Calculated properties

crystal  symmetry  system  functional  remark  result  observed
CsRbAg2Se2  P4mm  -  r2SCAN+D3(BJ)  doubtful  one-third of the trace of the high-frequency dielectric tensor 5.487; mean long-wavelength refractive index 2.342  -
B2 Ba1 Ca1 O6 Sr1  No. 8  -  r2SCAN+D4  -  one-third of the trace of the high-frequency dielectric tensor 3.137; mean long-wavelength refractive index 1.771  -
beryllium magnesium cadmium selenide (Be3Mg2CdSe6)  No. 5  -  r²SCAN  -  one-third of the trace of the high-frequency dielectric tensor 5.300; mean long-wavelength refractive index 2.302  -
zirconium orthogermanate  No. 141  -  r2SCAN+D3(BJ)  -  one-third of the trace of the high-frequency dielectric tensor 4.157; mean long-wavelength refractive index 2.039; birefringence Δn (n_e − n_o) 0.089  -
Ga2 O7 Si2  No. 12  -  GGA-PBEsol  -  one-third of the trace of the high-frequency dielectric tensor 3.499; mean long-wavelength refractive index 1.871  -
barium platinum oxide (Ba3PtO4)  No. 139  ε_biax = -1% in the (001) plane  r²SCAN  -  one-third of the trace of the high-frequency dielectric tensor 5.055; mean long-wavelength refractive index 2.248; birefringence Δn (n_e − n_o) -0.208  -
Na2 Pb1 S3 Se1 Zn1  No. 8  -  r²SCAN  doubtful  one-third of the trace of the high-frequency dielectric tensor 5.506; mean long-wavelength refractive index 2.347  -
Cs1 K1 Li2 Se4 Zr1  No. 3  -  r²SCAN  -  one-third of the trace of the high-frequency dielectric tensor 3.779; mean long-wavelength refractive index 1.944  -
niobium rhodium silicide (NbRhSi)  No. 216  -  GGA-PBEsol  doubtful  one-third of the trace of the high-frequency dielectric tensor 23.09; mean long-wavelength refractive index 4.805  -
Cl1 I5 Sn1 Zr1  No. 1  -  GGA-PBEsol  -  one-third of the trace of the high-frequency dielectric tensor 7.749; mean long-wavelength refractive index 2.784  -
thortveitite-type scandium digermanate  No. 12  ε_biax = +3% in the (100) plane  r2SCAN+D3(BJ)-ATM  -  one-third of the trace of the high-frequency dielectric tensor 3.583; mean long-wavelength refractive index 1.893  unstrained Sc2Ge2O7 (C2/m): refractive index = 1.847
magnesium cadmium selenide (MgCdSe2)  No. 7  -  GGA-PBEsol  doubtful  one-third of the trace of the high-frequency dielectric tensor 6.620; mean long-wavelength refractive index 2.573  -
cesium zinc arsenide (CsZnAs)  No. 12  under an applied pressure of 4 GPa  GGA-PBEsol  doubtful  one-third of the trace of the high-frequency dielectric tensor 8.523; mean long-wavelength refractive index 2.920  -
C4 Cu1 Ga1 N4  No. 215  -  r²SCAN  -  one-third of the trace of the high-frequency dielectric tensor 2.784; mean long-wavelength refractive index 1.669; birefringence Δn (n_e − n_o) 0.000  -
Br1 H1 O1 Sr1  No. 186  -  PBEsol+D3(BJ)  -  one-third of the trace of the high-frequency dielectric tensor 3.073; mean long-wavelength refractive index 1.753; birefringence Δn (n_e − n_o) -0.011  -
Mg5CdTe6  P31m  -  GGA-PBEsol  -  one-third of the trace of the high-frequency dielectric tensor 5.972; mean long-wavelength refractive index 2.444; birefringence Δn (n_e − n_o) 0.023  -
Br2 Ca1 N2 Sr3  No. 166  -  r²SCAN  -  one-third of the trace of the high-frequency dielectric tensor 4.784; mean long-wavelength refractive index 2.187  -
Al2 Se1 Te4  No. 87  -  r²SCAN  -  one-third of the trace of the high-frequency dielectric tensor 11.17; mean long-wavelength refractive index 3.342  -
bismuth indium sulfide (BiInS3)  No. 11  -  GGA-PBEsol  -  one-third of the trace of the high-frequency dielectric tensor 10.17; mean long-wavelength refractive index 3.189  -
Cs6 O1 S2  No. 164  -  GGA-PBEsol  -  one-third of the trace of the high-frequency dielectric tensor 4.399; mean long-wavelength refractive index 2.098; birefringence Δn (n_e − n_o) 0.012  -
indium tin oxide (In4SnO8)  No. 12  -  GGA-PBEsol  doubtful  one-third of the trace of the high-frequency dielectric tensor 4.630; mean long-wavelength refractive index 2.152  -
Li2RaPbSe4  I-42m  -  GGA-PBEsol  doubtful  one-third of the trace of the high-frequency dielectric tensor 7.358; mean long-wavelength refractive index 2.713  -
Ca4 Cs2 K1 Rb1 Sb4  No. 107  -  r²SCAN  -  one-third of the trace of the high-frequency dielectric tensor 5.504; mean long-wavelength refractive index 2.346  -
Mg2InSbN4  Pmn21  -  r²SCAN  -  one-third of the trace of the high-frequency dielectric tensor 5.463; mean long-wavelength refractive index 2.337  -
Mg2HgZnTe4  Pmm2  -  LDA  doubtful  one-third of the trace of the high-frequency dielectric tensor 8.247; mean long-wavelength refractive index 2.872  -
lanthanum fluoroselenide  No. 187  -  r2SCAN+D3(BJ)  -  one-third of the trace of the high-frequency dielectric tensor 5.804; mean long-wavelength refractive index 2.409  -
cesium copper carbide (CsCuC2)  No. 123  in the unit cell of RbCuC2  SG4  -  one-third of the trace of the high-frequency dielectric tensor 4.061; mean long-wavelength refractive index 2.015  -
NaAg2ScCl6  R-3  +1% uniaxial strain along [1-100]  r2SCAN+D3(BJ)  -  one-third of the trace of the high-frequency dielectric tensor 3.435; mean long-wavelength refractive index 1.853  -
MgGa2HfO6  R3  -1.2% uniaxial strain along [11-20]  r2SCAN+D3(BJ)-ATM  -  one-third of the trace of the high-frequency dielectric tensor 3.929; mean long-wavelength refractive index 1.982  -
Ba1 Br1 H3 Sr1  No. 12  -  GGA-PBEsol  -  one-third of the trace of the high-frequency dielectric tensor 4.576; mean long-wavelength refractive index 2.139  -
Ag2PtF6  R-3  +2.25% shear strain between [1-100] and [0001]  SG4  -  one-third of the trace of the high-frequency dielectric tensor 3.314; mean long-wavelength refractive index 1.820  -
LiNb3O8  Cm  -  r2SCAN+D3(BJ)-ATM  -  one-third of the trace of the high-frequency dielectric tensor 4.519; mean long-wavelength refractive index 2.126  -